compound	case	theory	remark	result
amorphous InGaZnO4 of low density (5.53 g/cm³)	O atom (bonded to 2 In, 1 Ga and 1 Zn; 3.41 Å from the defect) at an O vacancy (charge 0; the missing O was bonded to 3 In and 1 Ga; nearest metals In at 1.7 Å, Ga at 1.8 Å, In at 2.4 Å, In at 2.6 Å and Zn at 3.3 Å)	DFT (r2SCAN)	such values missed their lab check; a learned potential made the glass; the sign means little, as η is near 1	electric quadrupole coupling constant C_Q of the O-17 nucleus 1.51 MHz; asymmetry parameter η of the electric field gradient tensor 0.91
amorphous In-Ga-Zn oxide (In:Ga:Zn = 4:2:3)	O atom (bonded to 2 In and 1 Ga at 1.84 to 2.19 Å), defect-free, quenched sample 6	r2SCAN with semicore states	such values missed their lab check; a learned potential made the glass; the sign means little, as η is near 1	electric quadrupole coupling constant C_Q of the O-17 nucleus 4.74 MHz
amorphous InGaZnO_x (In/Ga/Zn molar ratio 2/1/1)	O atom (neighbours Zn at 1.86 Å (which has 4 O), In at 2.09 Å (5 O), In at 2.11 Å (6 O); 3.68 Å from the defect) at interstitial H (charge -1; as H on metal; nearest metals In at 1.8 Å, Ga at 2.4 Å, In at 2.6 Å, In at 3.2 Å and Zn at 3.4 Å)	HSE06 on r2SCAN geometries	such values missed their lab check; a learned potential made the glass; usually not the lowest form at this charge; includes a lasting rearrangement of the glass	electric quadrupole coupling constant C_Q of the O-17 nucleus 4.94 MHz; asymmetry parameter η of the electric field gradient tensor 0.59
amorphous InGaZnO_x (In/Ga/Zn molar ratio 2/2/1)	O atom (bonded to 2 In, 1 Ga and 1 Zn at 1.92 to 2.35 Å), pristine, quenched model 3	HSE06 on r2SCAN geometries	such values missed their lab check; a learned potential made the glass	electric quadrupole coupling constant C_Q of the O-17 nucleus -3.03 MHz
amorphous In-Ga-Zn oxide (In:Ga:Zn = 5:1:6)	O atom (bonded to 3 In; 3.02 Å from the defect) at an O vacancy holding two H (charge 0; as two H on metals; the missing O was bonded to 1 In, 1 Ga and 1 Zn; nearest metals Zn at 1.9 Å, Ga at 1.9 Å, In at 2.3 Å, Zn at 3.4 Å and Zn at 3.5 Å)	LAK on r2SCAN geometries	such values missed their lab check; a learned potential made the glass	electric quadrupole coupling constant C_Q of the O-17 nucleus 3.03 MHz